Simulation summary

crystal & functional & result \\
\hline
cubic AlAs (110) covered by palmierite-type Ba$_{3}$V$_{2}$O$_{8}$ (01$\bar{1}$2) & r2SCAN+rVV10 & work of separation per unit area 1.27 J/m²; shortest nearest-neighbor distance across the interface 1.85 Å; potential step due to the interface dipole -2.57 eV \\
hexagonal LiO (0001)/tetragonal MgF$_{2}$ (101) heterointerface & r2SCAN+rVV10 with HSE06 band edges & hole barrier from LiO into MgF$_{2}$ 4.36 eV; electron barrier from MgF$_{2}$ into LiO -0.91 eV \\